DFT results

We ran BLYP on cubic Co1 Ga1 Ni1 Ta1 (F-43m) and found that its density of states within about 0.2 eV of the Fermi level is 1.037 states/eV per atom and its mean Fermi velocity is 2.114 10⁵ m/s. When TiZnSn (P63/mmc) is calculated with r²SCAN+D3(BJ)-ATM, the density of states within about 0.2 eV of the Fermi level is 0.627 states/eV per atom, the spin polarisation near the Fermi level is 38.45 % and the largest spin moment on one atom is 0.903 μB. We ran HSE12s on trigonal Ag1 Co2 Mg6 (P-3m1) and found that its net moment is 0.4 μB per atom. We ran r²SCAN on monoclinic molybdenum(III) sulfide (P21/m) (uniaxial strain ε = +1.5% along [010]) and found that its longest distance from S to its first shell of neighbours is 2.688 Å. When cubic cobalt metal (Pm-3n) is calculated with r²SCAN, the net moment is 1.9 μB per atom. When Co (close-packed) is measured, the saturation moment per atom is 1.7 μB. We ran PET-MAD-S 1.6 (machine-learned potential) on orthorhombic In1 Ti5 (Cmmm) and found that its volume is 18 Å³ per atom. We ran PET-MAD-S 1.6 (machine-learned potential) on KLiCrO4 (I-4) (-1% biaxial strain in the (001) plane) and found that its energy relative to the unstrained cell is 0.363 meV/atom and its mean in-plane stress, positive in tension is -0.335 GPa. When tetragonal Cl5 K3 Mn1 (I4/mcm) (in the ferromagnetic phase) is calculated with LDA, the largest spin moment on one atom is 4.168 μB.